Computed values

CoCu4In in F-43m, +0.8% biaxial strain in the (001) plane / r2SCAN / computed VBM–CBM gap: 0.00 eV
AuTa4 in Fmmm, No. 69 / r2SCAN / computed VBM–CBM gap: 0.00 eV
Ta2CuSb3 in P-4m2, No. 115 / HSE12+SOC / computed VBM–CBM gap: 0.00 eV
rock-salt GeS in Fm-3m, No. 225 / rSCAN / computed VBM–CBM gap: 0.00 eV; vs observed: GeS (orthorhombic distorted rocksalt, Pnma): band gap = 1.7 eV
TaRuPb2O6 in P4/mmm, No. 123 / HSE06 / computed VBM–CBM gap: 0.00 eV
SnIn2PbO6 in R-3, No. 148 / r²SCAN+rVV10 / computed VBM–CBM gap: 2.28 eV
MgHg2Zn3Se6 in Pmm2, at 2 GPa / DD-RSH-CAM / computed VBM–CBM gap: 1.56 eV
Sn3TaS2Se6 in P2/m, No. 10 / HSE06 / computed VBM–CBM gap: 0.00 eV
IrAl in P213 / LDA / computed VBM–CBM gap: 0.00 eV
hematite (Fe2O3), sheared by +3.38% between the [11-20] and [0001] axes / r2SCAN / computed VBM–CBM gap: 0.21 eV; vs observed: unstrained Fe2O3 (α, R-3c): band gap = 2.2 eV (pure)
Al2NAs in Pmma, No. 51 / MN12-SX / computed VBM–CBM gap: 1.04 eV
C4H10Se in P21, No. 4, under 4 GPa pressure / DD-r²SCANH / computed VBM–CBM gap: 5.72 eV
Sn2GePb5 in Imm2, No. 44 / PBEsol / computed VBM–CBM gap: 0.00 eV
Al3N2P in Cmc21, No. 36, same cell size and shape as Ga3N2P / HSE06 / computed VBM–CBM gap: 3.63 eV
TiAl2BaO6 in R-3, No. 148, same cell size and shape as BaAl2HfO6 / DD-r²SCANH / computed VBM–CBM gap: 6.06 eV
HfBaSe3 in P63/mmc, No. 194 / HSE12s / computed VBM–CBM gap: 0.25 eV